First-principles data

compound	symmetry	system	theory	result
Sb$_{3}$Te$_{4}$	R$\bar{3}$m	-	HSE12	calculated energy gap 0.00 eV
AsOF	Cc	+3% isotropic strain within the (100) plane	DD-r2SCANH	calculated minimum direct energy gap 7.625 eV
Si3Sb4	P-43m	-	PET-OMat-S (machine-learned potential)	modulus of rigidity (Hill average) 23.81 GPa; Hill-averaged Young's modulus 60.39 GPa; single-crystal elastic constant C11 66.30 GPa; single-crystal elastic constant C12 32.06 GPa; single-crystal elastic constant C44 29.69 GPa; VRH Poisson's ratio 0.269
SbAsTe$_{3}$	P1	-	HSE06	calculated energy gap 0.38 eV